Task: estimate the r²SCAN+rVV10 result for a bilayer of GaSe-type Ga2SSe (S-Ga-Ga-Se from the bottom) on PtSe2 with its upper layer shifted 5/12 of the cell's long diagonal from AbC CbbC stacking (sites lettered from the bottom, anions in capitals, strained to a common lattice, AbC AccA is at 1/3) (remark: not checked against measurements).
Answer: energy relative to AbC AccA stacking 9.02 meV per unit cell, vertical distance between the nearest atomic planes of adjacent layers 3.218 Å and ΔV (top vacuum − bottom vacuum) 343.3 mV